First-principles data

N$_2$H$_4$* → 2 NH$_2$* on F-precovered Ir(211) (12.8 F/nm²), 1.09 nm² surface supercell
functional: RPBE//rev-vdW-DF2
remark: the layer rearranges into a higher form than its reference, and a lower one may exist; any barrier to entering the layer is left out
transition-state energy referenced to the vapour-phase reactant: -0.89 eV

dissociation of adsorbed HCOOH into adsorbed COOH and H on CO-precovered Mo(321) (9.0 CO per nm²), 1.11 nm² surface supercell
functional: RPBE//rev-vdW-DF2
remark: the layer has a lower arrangement that the search missed; the layer rearranges into a higher form than its reference, and a lower one may exist; the search may have missed a lower arrangement of the layer; any barrier to entering the layer is left out
transition-state energy referenced to the vapour-phase reactant: 0.34 eV

reaction Cu(P(CH3)3)(acac)* → Cu(P(CH3)3)* + acac* on Al-terminated θ-CuAl2(001) precovered with 15.9 Al per nm², 1.83 nm² cell, acac: acetylacetonate
functional: RPBE//rev-vdW-DF2
remark: the saddle has no imaginary mode on a rigid slab; the top lies below the separated reactants or products
transition-state energy referenced to the vapour-phase reactant: -1.26 eV

the reaction SiH3N(C(CH3)(NCH3))(CH3)* → Me-amd* + SiH3* on Co(0001), Me-amd: N,N'-dimethylacetamidinate
functional: r²SCAN+rVV10//rev-vdW-DF2
remark: the same calculation in rev-vdW-DF2 missed its lab check; it probably has a faster way to split; only an estimate, as no saddle converged; a reactant or product has no intact minimum
transition-state energy referenced to the vapour-phase reactant: -0.41 eV

reaction SiH3N(CH3)2* → N(CH3)2* + SiH3* on Ni/Si-terminated NiSi(111) precovered with 3.5 N(CH3)2 per nm², 1.16 nm² surface supercell
functional: RPBE//rev-vdW-DF2
remark: the barrier may be far too high, as the path may not begin at the reactant's lowest pose; the layer rearranges into a higher form than its reference, and a lower one may exist; getting through the layer probably has a higher barrier
transition-state energy referenced to the vapour-phase reactant: 2.56 eV

decomposition of surface-bound SiBr2I2 to surface-bound SiBr2I and I on Si-terminated ZrSi2(021) (c < a < b)
functional: RPBE//rev-vdW-DF2
transition-state energy referenced to the vapour-phase reactant: 0.17 eV

SiH4* dissociation into SiH3* and H* on Si-terminated NbSi2(10-12) with 5.2 preadsorbed I atoms per nm², 1.53 nm² surface supercell
functional: rev-vdW-DF2
remark: this method missed its lab check on clean surfaces' barriers; the surface itself rearranges; the layer rearranges into a higher form than its reference, and a lower one may exist
transition-state energy referenced to the vapour-phase reactant: -0.17 eV
transition-state destabilization relative to the clean surface, both energies referenced to the gas (positive = less stable): 0.66 eV

the reaction SiH3N(CH3)2* → N(CH3)2* + SiH3* on Ni-terminated δ-Ni2Si(100) (axes b < a < c) precovered with 22.9 Ni per nm², 1.05 nm² cell
functional: optB88-vdW//rev-vdW-DF2
remark: the same calculation in rev-vdW-DF2 missed its lab check on clean surfaces' barriers
transition-state energy referenced to the vapour-phase reactant: -0.73 eV
transition-state destabilization relative to the clean surface, both energies referenced to the gas (positive = less stable): 0.54 eV

reaction Rh(acac)(cod)* → Rh(acac)* + cod* on Rh(111) precovered with 5.7 NH per nm², 1.57 nm² cell, acac: acetylacetonate, cod: 1,5-cyclooctadiene
functional: r²SCAN+rVV10//rev-vdW-DF2
remark: the same calculation in rev-vdW-DF2 missed its lab check on clean surfaces' barriers; any barrier to entering the layer is left out; only an estimate, as no saddle converged; the slab's lower magnetic state isn't used
transition-state energy referenced to the vapour-phase reactant: 0.40 eV

the reaction SiCl4* → SiCl3* + Cl* on Si-terminated CoSi2(111) precovered with 16.1 Si per nm², 1.12 nm² cell
functional: RPBE//rev-vdW-DF2
transition-state energy referenced to the vapour-phase reactant: 1.43 eV

CoH(PF3)4* → Co(PF3)4* + H* on Co/Si-terminated CoSi(100) with 5.1 preadsorbed CH3 per nm², 1.56 nm² surface supercell
functional: r²SCAN+rVV10//rev-vdW-DF2
remark: the same calculation in rev-vdW-DF2 missed its lab check on clean surfaces' barriers; the barrier may be too high, as the path starts above the reactants' lowest state; the slab's lower magnetic state isn't used
transition-state energy referenced to the vapour-phase reactant: 0.48 eV

the reaction SiI3CH3* → SiI2CH3* + I* on Sc/Si-terminated ScSi(010) (axes c < a < b)
functional: r²SCAN+rVV10//rev-vdW-DF2
remark: the same calculation in rev-vdW-DF2 missed its lab check; it probably has a faster way to split; an earlier saddle may be higher; a reactant or product has no intact minimum
transition-state energy referenced to the vapour-phase reactant: -2.86 eV

dissociation of SiCl4* into SiCl3* and Cl* on the Si-terminated (112) surface of tetragonal WSi2 precovered with 8.0 Cl atoms/nm², 1.24 nm² surface supercell
functional: r²SCAN+rVV10//rev-vdW-DF2
remark: the same calculation in rev-vdW-DF2 missed its lab check on clean surfaces' barriers; the layer has a lower arrangement that the search missed; the barrier may be too high, as the path starts above the reactants' lowest state; the surface itself rearranges; the layer rearranges into a higher form than its reference, and a lower one may exist; may include a further rebuilding of the surface
transition-state energy referenced to the vapour-phase reactant: 2.86 eV

the reaction Al(CH3)3* → Al(CH3)2* + CH3* on Al-terminated RuAl(100) precovered with 2.5 Me-amd per nm², 1.61 nm² cell, Me-amd: N,N'-dimethylacetamidinate
functional: rev-vdW-DF2
remark: this method missed its lab check on clean surfaces' barriers; the layer rearranges into a higher form than its reference, and a lower one may exist; any barrier to entering the layer is left out
transition-state energy referenced to the vapour-phase reactant: -0.05 eV

the reaction Al(CH3)2Cl* → Al(CH3)Cl* + CH3* on Al-terminated γ-TiAl(110) precovered with 17.5 Al per nm², 1.37 nm² cell
functional: RPBE//rev-vdW-DF2
remark: the barrier may be too high, as the path starts above the reactants' lowest state
transition-state energy referenced to the vapour-phase reactant: 0.27 eV
transition-state destabilization relative to the clean surface, both energies referenced to the gas (positive = less stable): 0.69 eV

reaction Rh(CH2CHCH2)(CO)2* → Rh(CO)2* + CH2CHCH2* on Si-terminated MnP-type RhSi(011) (axes b < a < c) precovered with 7.6 Cl per nm², 1.58 nm² surface supercell
functional: r²SCAN+rVV10//rev-vdW-DF2
remark: the same calculation in rev-vdW-DF2 missed its lab check on clean surfaces' barriers; the barrier may be too high, as the path starts above the reactants' lowest state; the layer rearranges into a higher form than its reference, and a lower one may exist
transition-state energy referenced to the vapour-phase reactant: -0.76 eV
transition-state destabilization relative to the clean surface, both energies referenced to the gas (positive = less stable): 2.24 eV